MgCdSn2As4 (I-4), Cd on Mg's site, in the growth that favours it most by r²SCAN+rVV10 with HSE06 band edges => E$_{form}$ (E$_{F}$ at midgap) 0.03 eV
Ca2ZrO4 (Pbam), Co on Zr's site, in the growth that favours it most by r²SCAN with HSE06 band edges (remark: further charges may be stable) => E$_{form}$ (E$_{F}$ at midgap) 0.66 eV